Computed values

Crystal, Space group, Case, Method, Remark, Result, experiment
Sb2Se2S, "R-3m, No. 166", -, r2SCAN+rVV10, -, shear modulus 23 GPa; Young's modulus 56 GPa, -
luzonite Ga3AlAs4, P-43m, -, r2SCAN+rVV10, -, volume 23 Å³/atom, -
Pb5Cu2(CO3)(SO4)3(OH)6, "Pmn2_1, No. 31", -, HSE06, -, calculated least direct gap 4.34 eV, -
Th2Cu2Sn, Cmmm, (010) surface, r2SCAN, -, surface energy 1.2 J/m2, -
Zn2WO4, C2/c, (22-1) surface, r2SCAN, -, surface energy 0.4 J/m2, -
AlCuPd3, "Cmmm, No. 65", -, r2SCAN, -, density 9.78 g/cm³; energy above competing phases 51 meV/atom; cohesive energy 4.48 eV/atom; states at Fermi level 0.29 per eV per atom, -
Sn5La12Se28, "P1, No. 1", -, r2SCAN+rVV10, -, magnetic moment 0.0 μB/atom, -
Ba2Ga7Sn, P-4m2, -, r2SCAN+rVV10, -, volume 23 Å³/atom, -
Pd4CaGe2 (211), "P4_2/mnm, No. 136", -, RPBE, -, adsorption energy of H by RPBE -0.26 eV; adsorption energy of O by RPBE -0.14 eV; adsorption energy of H less that of O by RPBE -0.11 eV, -
PdEr3Ge3, "C2/m, No. 12", without spin polarization, r2SCAN, -, formation energy -0.8 eV/atom, -
SnPd6Sb (101), "P4/mmm, No. 123", -, r2SCAN, -, surface energy 1.2 J/m2, -
Nb2FeBa3O9 (110), "P-3m1, No. 164", -, r2SCAN, -, surface energy 1.0 J/m2, -
In16Sc15PrS48, "P1, No. 1", -, HSE06+D3, 4f moments left out, magnetic moment 0.0 μB/atom, -
Ti4GeN3 (10-10), "P6_3/mmc, No. 194", -, r2SCAN, -, adsorption energy of F by r2SCAN -2.105 eV, -
GaZn2Co4Ge, "R-3m, No. 166", -, r2SCAN, -, magnetic moment 0.0 μB/atom, -
Ga2Fe3Mn, "C2/c, No. 15", -, r2SCAN, -, volume 13 Å³/atom, -
Nd4Ba3O9, "Cc, No. 9", -, a fit to the RPA's screening (on r2SCAN's bands), -, inverse range of the screening 1.35 Å⁻¹, -
Sc2GeO5, "C2/c, No. 15", -, HSE06, -, calculated band gap 6.2 eV, -
Ti3AsN, "Cmcm, No. 63", -, "r2SCAN, for its lowest face", -, surface energy 1.37 J/m²; work function 3.80 eV, -
Mn2CaF6, "P4_2/mnm, No. 136", -, r2SCAN, -, density 3.50 g/cm³; energy above competing phases 33 meV/atom; cohesive energy 4.85 eV/atom, -
γ-Ca2SiO4, "Pnma, No. 62", -, r2SCAN+rVV10, -, elongation of the equilibrium shape 1.06; flatness of the equilibrium shape 1.063; share of the equilibrium shape on its main form of face 26 %; mean surface energy of the equilibrium shape 1.31 J/m²; formation energy of a 5 nm particle -3.232 eV per atom; sphericity of the equilibrium shape 0.95, -
Co10Ba3O17, "R-3m, No. 166", -, r2SCAN, -, largest atomic moment 2.67 μB; magnetisation 0.00 T; size of the spin polarisation at Fermi level 1 %, -
GaIn11Y12S36, "Pm, No. 6", -, HSE06+D3, -, magnetic moment 0.0 μB/atom, -
SrCu3Al5, Cmcm, -, "r2SCAN, from the Fermi surface", -, mean plasma frequency 4.37 eV, -
YK3F6, "P2_1/c, No. 14", -, r2SCAN, -, volume 18 Å³/atom, -
oP10-FeB4, -, -, r2SCAN+rVV10, the magnetic order is undecided, magnetic moment 0.0 μB/atom, -
La11Y12SbO24(O2)12, Cm, -, r2SCAN, -, formation energy -3.1 eV/atom, -
LaB3O6, C2/c, -, HSE06, -, calculated band gap 7.4 eV, -
Ba3AlSb3, Cmce, -, r2SCAN+rVV10, -, density 4.96 g/cm³; energy above competing phases -29 meV/atom; cohesive energy 3.82 eV/atom, "density 4.998 g/cm³ (orthorhombic, calculated from the unit cell, X-ray diffraction)"
AuCo2Te4, "C2/m, No. 12", -, r2SCAN+rVV10, -, shear modulus 21 GPa; Young's modulus 58 GPa, -
Ni5ZrO4(BO3)2, Pmc21, -, r2SCAN+U+rVV10, -, bulk modulus 174 GPa, -
Zn2As2O7, "C2/c, No. 15", -, r2SCAN, -, density 4.84 g/cm³; energy above competing phases 0 meV/atom; cohesive energy 4.08 eV/atom, -